Computed values

compound	space group	case	method	result
cubic NaBaCoH6	F-43m, cubic	+3.38% shear, axes [110] and [001]	vdW-DF2	strain-induced change in total energy 0.469 meV/atom; shearing stress 0.340 GPa
HfMo7	P4/mmm	-	r²SCAN	D_calc 10.90 g/cm³; average nearest-neighbor distance ⟨dNN⟩ 2.748 Å; a 4.499 Å; c-axis length 6.396 Å; avg. NN distance at the Hf site (8 neighbors) 2.785 Å
orthorhombic Nb2WReS8	Pmm2, orthorhombic	-	rVV10	bulk modulus K 56 GPa
monoclinic Sn2Cr3Se8	C2/m, monoclinic	-	M06-SX	theoretical band-gap energy 0.00 eV